{"formula": "hydroxylated monoclinic HfO2(001), with 7.6 bridging OH per nm²", "case": "Sn atom (in C6H18N3Sn; bonded to 3 N, and to 3 O of the surface) of the adsorbed product of the step O-H* + Sn(NMe2)4 → O-Sn(NMe2)3* + HNMe2, coverage 0.95 per nm²", "xc": "PBEsol ΔSCF on r2SCAN+rVV10 geometries", "remark": "its lab check passed, but had no case like this; its calibration, in a metal, may not carry over; the product may have lower forms", "core-level Sn 3d5/2 binding energy (from the vacuum level of the adsorbate-free surface, calibrated to one measured line) [eV]": 490.86}
{"formula": "gas-phase reaction PH2(SH) → PH + H2S", "xc": "transition-state theory on ωB97M(2)//PBE0-D3(BJ)", "remark": "not checked against measurements; the products need a change of spin", "log10 of the high-pressure rate constant in s⁻¹ (200 °C)": -13.9, "log10 of the high-pressure rate constant in s⁻¹ (300 °C)": -9.1, "log10 of the high-pressure rate constant in s⁻¹ (400 °C)": -5.7}
{"formula": "rutile-phase TiO₂ with 1 substitutional Te on the Ti sublattice per 16-formula-unit supercell", "case": "stress-free, space group Fmm2, the ideal rutile cell's axes a ≤ b", "xc": "LDA", "remark": "not checked against measurements; functionals disagree on how polar it is; undoped rutile TiO2 comes out much too soft; includes local shifts around the defects", "mean polar displacement of Ti along a [Å]": 0.002, "mean polar displacement of Ti along b [Å]": 0.002, "mean polar displacement of Ti along c [Å]": 0.000, "ionic polarization from formal charges [μC/cm²]": 0.9}
{"formula": "α-SiO₂(0001) (quartz) with 9.7 geminal Si–OH groups per nm²", "case": "surface O atom (bonded to H and Si, and to Al of the adsorbate; donating an H bond to O; 0.1 Å below the adsorbate-free surface's top heavy atom) beside intact adsorbed AlMe3, coverage 0.70 × 10¹⁴ cm⁻²", "xc": "PBEsol ΔSCF on r2SCAN+rVV10 geometries", "remark": "its lab check passed, but had no case like this", "core-level O 1s binding energy (from the vacuum level of the adsorbate-free surface, calibrated to one measured line) [eV]": 538.70, "core-level O 1s binding-energy shift (relative to the substrate's own line) [eV]": 0.72}
{"formula": "Si(110) surface with all other sites capped by H", "case": "band of the Ge-H stretch of GeH bonded to Ge and two Si (one mode per cell) at the reacting site after the step SiH4(g) → SiH3* + H* (at two bonded surface atoms (bare Ge and bare Ge)), cell area 1.3 nm²", "xc": "PBEsol", "remark": "not checked against measurements; the product may have lower forms; rough, from few k-points", "infrared intensity (per cell, summed over both in-plane directions) [km/mol]": 120}
{"formula": "polar orthorhombic (Pca21) ZrO₂ with Al on 3.12% of the cation sites and F on 1.56% of the anion sites", "case": "stress-free, Zr₃₁AlO₆₃F SQS supercell, one configuration", "xc": "PBEsol", "remark": "not checked against measurements", "lattice constant a [Å]": 5.261, "lattice constant b [Å]": 5.040, "lattice constant c [Å]": 5.068}
{"formula": "InGaZnO₄ with an amorphous structure", "case": "O atom (bonded to 1 In and 2 Ga; 2.93 Å from the defect) at an O vacancy holding one H (charge -1; as H on metal; the missing O was bonded to 1 In and 3 Zn; nearest metals Zn at 1.7 Å, Zn at 1.9 Å, Zn at 2.6 Å, In at 3.1 Å and Ga at 3.3 Å)", "xc": "LAK on r2SCAN geometries", "remark": "such values missed their lab check; a learned potential made the glass; metals trap two of the electrons, and in HSE06 such forms are almost never as stable as charge +1", "quadrupole coupling C_Q of ¹⁷O [MHz]": 5.33}
{"formula": "SiH₂ adsorbate on a substrate-free MoS₂ monolayer", "case": "molecular adsorption, coverage 0.72 nm⁻²", "xc": "r2SCAN+rVV10", "shortest bond from adsorbate Si to surface S [Å]": 2.26, "largest change in Si-H bond length on adsorption [Å]": -0.008}
{"formula": "polar-oriented Al₀.₂₅Ga₀.₇₅N with Si₃N₄ overlayers", "case": "N atom (bonded to 2 Si at 1.70 to 1.71 Å with an angle of 110°; 0.0 Å from the defect's centre; 3.3 Å into the amorphous Si3N4 from the interface at the metal face (0001) of Al0.25Ga0.75N) at an N dangling bond (backed by two Si) (charge 0; spin moment 1 μB; 3.3 Å into the amorphous Si3N4 from the interface at the metal face (0001) of Al0.25Ga0.75N) in a stack", "xc": "HSE06", "remark": "one small model of the interface", "intrinsic-atomic-orbital (IAO) charge of N (ground state) [e]": -0.79}
{"formula": "L10 TiGa", "sg": "P4/mmm", "xc": "r2SCAN", "remark": "not checked against measurements", "squared Drude plasma energy (along a) [eV²]": 28.6, "squared Drude plasma energy (along c) [eV²]": 19.5}
{"formula": "gas-phase ion-pair dissociation e⁻ + WCl₄ → WCl₃⁺ + Cl⁻ + e⁻", "xc": "ωB97M-V//ωB97X-D3(BJ)", "remark": "not checked against measurements; a ground state's spin is unsure", "thermochemical threshold energy at 0 K [eV]": 8.52}
{"formula": "layered hexagonal GaN (layers constrained to be planar) with 41.7% of the cations replaced by Sc atoms that fill adjacent basal planes one after another", "case": "relaxed lattice, Ga₂₈Sc₂₀N₄₈ simulation cell", "xc": "r2SCAN", "remark": "the same calculation in HSE06 missed its lab check", "calculated band gap (counting any defect levels) [eV]": 2.28}
{"formula": "copper–osmium neutral-atom pair in isolation", "case": "lowest electronic state obtained, classical binary collision, repulsive part of the potential only, energy in the centre-of-mass frame", "xc": "scalar-relativistic ωB97M-V", "remark": "not checked against measurements", "momentum-transfer cross section (at 100 eV) [Å²]": 4.23, "momentum-transfer cross section (at 300 eV) [Å²]": 2.75, "momentum-transfer cross section (at 1000 eV) [Å²]": 1.60, "momentum-transfer cross section (at 3000 eV) [Å²]": 0.908}
{"formula": "intermediate in the aqueous oxidation of the Si-Sn bond of SiH2(OH)-SnH3 (a cluster model of SiGeSn) by H2O2", "case": "3 further explicit waters, etchant at 1 mol/L, multistep oxidation; at this point: with the bond broken and a new group on the center", "xc": "ωB97M-V/SMD//B3LYP-D4", "intrinsic atomic orbital charge on the central Si [e]": 1.36, "intrinsic atomic orbital charge on the leaving Sn [e]": -0.15}
{"formula": "bare Cu(111) surface", "case": "bis(ethylcyclopentadienyl)ruthenium adsorbed on a full inhibitor layer of 1-octanethiol (bound by OctSH → C8H17S* + ½ H2; 6.1 per nm²), lateral cell area 1.48 nm², under 10 Pa of gas", "xc": "transition-state theory on optB88-vdW//r2SCAN+rVV10", "remark": "not checked against measurements; with estimated vibrations", "log10 of the equilibrium fractional coverage by the intact molecule, ignoring reactions (250 °C)": -8.9}
{"formula": "CH3 adsorbed on bare RuAl(110)", "case": "coverage 1.00 per nm², intact", "xc": "r2SCAN+rVV10", "deformation energy of the surface [eV]": 0.06, "deformation energy of the adsorbate [eV]": 0.56, "interaction energy of the deformed adsorbate and surface [eV]": -2.79, "nonlocal dispersion term of the adsorption energy [eV]": -0.18, "zero-point energy change on adsorption [eV]": 0.10, "highest harmonic wavenumber of the adsorbate [cm-1]": 2996}
{"formula": "N on O's site in amorphous Ga-Zn oxide (Ga:Zn = 1:5)", "case": "at an O site originally bonded to Zn at 1.85 Å, Zn at 1.94 Å, Zn at 2.02 Å, Zn at 2.44 Å, Fermi level at the conduction band minimum, against ½N2 and ½O2", "xc": "HSE06 (relaxed in HSE06)", "remark": "a learned potential made the glass; not checked against measurements, and a related check on crystals missed; one site in one model", "formation energy (charge +1) [eV]": 5.06}
{"formula": "B and La co-doped wurtzite AlN (8.33% and 8.33% of cation sites, respectively)", "case": "0 GPa, Al₄₀B₄La₄N₄₈ quasirandom supercell, single configuration, one polar domain", "xc": "HSE06", "remark": "not checked against measurements", "piezoelectric constant e33 [C/m²]": 1.69, "piezoelectric constant e31 [C/m²]": -0.50, "piezoelectric constant e15 [C/m²]": -0.44, "piezoelectric constant e31,f of a clamped film [C/m²]": -1.12}
{"formula": "interstitial H in a stack of monoclinic HfO2(010) between W(110) electrodes with 5.6 more O per nm²", "case": "within the electrode, d = 3.3 Å from interface 1, 9.4×10¹³ cm^-2", "xc": "HSE06", "remark": "one site in one model", "Bader charge of the H atom [e]": -0.58}
{"formula": "amorphous In-Zn-O with In:Zn = 1:1", "case": "Zn atom (bonded to 4 O; 3.16 Å from the defect) at interstitial H (charge +1; as a hydroxyl; nearest metals In at 2.5 Å, In at 2.7 Å, In at 2.7 Å, Zn at 2.8 Å and Zn at 2.9 Å)", "xc": "r2SCAN", "remark": "not checked against measurements; a learned potential made the glass; includes a lasting rearrangement of the glass; without the cell's charged background, about 0.2 eV higher per unit of positive charge; with the core hole its sign may differ", "initial-state Zn 1s binding-energy shift (relative to its element's mean in the defect-free film) [eV]": -0.41, "initial-state Zn 1s binding-energy shift (relative to the same atom without the defect) [eV]": -0.26}
{"formula": "CoAl", "sg": "Pm-3m", "case": "S migration by the interstitial mechanism", "xc": "RPBE + harmonic transition-state theory on rescaled r2SCAN geometries and vibrations", "remark": "not checked against measurements; run without spin, though r2SCAN would give the crystal moments; the small cell strains the interstitial, raising its energy; the small cell strains the saddle, raising its energy; most of the impurity would be trapped at vacancies, so a measured diffusivity would be lower", "log10 of the diffusivity in m²/s (100 °C)": -14.1, "log10 of the diffusivity in m²/s (400 °C)": -10.9, "log10 of the diffusivity in m²/s (800 °C)": -9.4, "activation energy of diffusion (Arrhenius slope at 400 °C) [eV]": 0.54, "log10 of the diffusion prefactor D0 in m²/s (400 °C)": -6.9}
{"formula": "zinc–cadmium neutral-atom pair in isolation", "case": "most stable electronic state found", "xc": "scalar-relativistic r2SCAN", "highest occupied orbital energy (1.4 Å apart) [eV]": -3.96, "highest occupied orbital energy (1.5 Å apart) [eV]": -4.13, "highest occupied orbital energy (1.6 Å apart) [eV]": -4.20, "highest occupied orbital energy (1.8 Å apart) [eV]": -4.34, "highest occupied orbital energy (2 Å apart) [eV]": -4.47, "highest occupied orbital energy (2.2 Å apart) [eV]": -4.61}
{"formula": "O-covered Mo(110) (0.50 ML, threefold sites, 2×1)", "case": "F atom (bonded to Mo, and to Mo of the surface) of intact adsorbed MoF6, coverage 0.89 × 10¹⁴ cm⁻²", "xc": "r2SCAN ΔSCF on r2SCAN+rVV10 geometries", "remark": "its lab check passed, but had no case like this; partly dissociated, with a bond stretched by over 18%; at best metastable, as a reacted form is lower; a bond of the surface opens", "core-level F 1s binding energy (from the Fermi level, calibrated to one measured line) [eV]": 684.56}
{"formula": "the reaction SiH2Cl2* → SiH2Cl* + Cl* on Si-terminated CoSi2(111) precovered with 16.1 Si per nm²", "case": "1.12 nm² cell", "xc": "r2SCAN+rVV10//rev-vdW-DF2", "remark": "the same calculation in rev-vdW-DF2 missed its lab check on clean surfaces' barriers; the clean surface was searched harder than the layer; it binds differently on the clean surface", "energy of the transition state less that on the clean surface, both relative to the gas [eV]": -0.04}